First-principles data

Within r2SCAN ΔSCF on r2SCAN+rVV10 geometries, a surface Ti atom (bonded to H and 8 Si, and to C and Zn of the adsorbate; 0.1 Å above the adsorbate-free surface's top heavy atom; one of 2 alike) beside intact adsorbed ZnEt2 on clean (001) face of TiSi2 in the C54 structure (adsorbed at a surface density of 0.64 × 10¹⁴ per cm²) (remark: its lab check passed, but had no case like this; the thin slab distorts; the surface is metastable, as it has a lower form) is found to have a Ti 2p3/2 binding energy shift relative to the substrate peak of 0.73 eV, a ΔBE_initial(Ti 2p3/2) vs. substrate peak of 1.11 eV and a final-state (screening) contribution to the Ti 2p3/2 binding energy shift from the substrate line of -0.38 eV.
the aqueous C10H15N2O8⁻ ion (singlet, protonated at amine N ×2 and carboxyl O; ligand, in any protonation state: ethylenediaminetetraacetate) was studied in B3LYP-D4/C-PCM with no outer waters, where its O–H bond length for the most positively charged H equals 0.977 angstrom and its ZPE correction equals 719.2 kJ/mol.